DFT results

With PBEsol, we obtain for CeLaSb2Te2 (P4mm, no. 99) (-1.5% uniaxial strain along [100], other dimensions held) (remark: doubtful) an electronic density of states near the Fermi level (within about 0.2 eV) of 1.018 states/eV per atom and a spin polarization near the Fermi level of 70.98 %.
Calculations on L12 MgAg3 (Pm-3m) with AM05 yield an electronic density of states near the Fermi level (within about 0.2 eV) of 0.278 states/eV per atom and an average Fermi velocity of 12.41 10⁵ m/s.
Calculations on TiVCSn (Pmm2) (at 10 GPa) with r²SCAN yield an electronic density of states near the Fermi level (within about 0.2 eV) of 0.698 states/eV per atom.
Experiment gives Ni (Fm-3m) a shear modulus of 76 GPa (electroformed), a Young's modulus of 200 GPa (fcc) and a C11 of 246.5 GPa (single crystal, 293 K, adiabatic). Calculations on γ-nickel with LDA yield an electronic density of states near the Fermi level (within about 0.2 eV) of 1.619 states/eV per atom, an average Fermi velocity of 2.942 10⁵ m/s, a spin polarization near the Fermi level of -79.15 %, a shear modulus (VRH average) of 115.3 GPa, a VRH Young's modulus of 301.5 GPa and an elastic constant C11 of 357.6 GPa.
With rev-vdW-DF2, we obtain for VC (Fm-3m) (on the lattice of TiC) an electronic density of states near the Fermi level (within about 0.2 eV) of 0.688 states/eV per atom and an average Fermi velocity of 4.019 10⁵ m/s.
Calculations on Ta2WMoC4 (tantalum tungsten molybdenum carbide) (Amm2, no. 38) with RPBE yield an electronic density of states near the Fermi level (within about 0.2 eV) of 0.627 states/eV per atom.
Calculations on β1-NiZn (P4/mmm, no. 123) with PBEsol yield an electronic density of states near the Fermi level (within about 0.2 eV) of 0.297 states/eV per atom, an average Fermi velocity of 7.507 10⁵ m/s, an intraband plasma frequency ω_p (isotropic average) of 6.438 eV, an intraband plasma frequency ω_p (E ∥ ab) of 5.536 eV, a bare c-axis plasma frequency ω_p,c of 7.941 eV and a bulk resistivity × MFP, directional mean of 9.468 10⁻¹⁶ Ω m².
Calculations on TiNbO4 (I-4m2) with r²SCAN yield an electronic density of states near the Fermi level (within about 0.2 eV) of 0.426 states/eV per atom, a spin polarization near the Fermi level of 78.84 % and a highest spin magnetic moment among all atomic sites of 0.400 Bohr magnetons.
Calculations on Ta3CN2 (Amm2, no. 38) (+1% biaxial strain in the (010) plane) with PBEsol (remark: doubtful: the average over energy may be far from the value at the Fermi level itself, and can even change the other way) yield an electronic density of states near the Fermi level (within about 0.2 eV) of 0.219 states/eV per atom.
Calculations on TaW4 intermetallic (C2/m, no. 12) with PBEsol yield an electronic density of states near the Fermi level (within about 0.2 eV) of 0.379 states/eV per atom, an intraband plasma frequency ω_p (isotropic average) of 7.046 eV and a bulk resistivity × MFP, directional mean of 9.452 10⁻¹⁶ Ω m².
Experimentally, ZrN (Fm-3m) has a shear modulus of 157 GPa (cubic rocksalt), a Young's modulus of 510 GPa (fcc), a C11 of 471 GPa (rock salt) and a C12 of 88 GPa (rock salt). Calculations on rock-salt zirconium(III) nitride with revPBE yield an electronic density of states near the Fermi level (within about 0.2 eV) of 0.347 states/eV per atom, an average Fermi velocity of 9.852 10⁵ m/s, a shear modulus (VRH average) of 147.4 GPa, a VRH Young's modulus of 367.5 GPa, an elastic constant C11 of 509.8 GPa and an elastic constant C12 of 107.4 GPa.
Calculations on Ta2W2Mo intermetallic (Fmm2, no. 42) with PBEsol yield an electronic density of states near the Fermi level (within about 0.2 eV) of 0.550 states/eV per atom.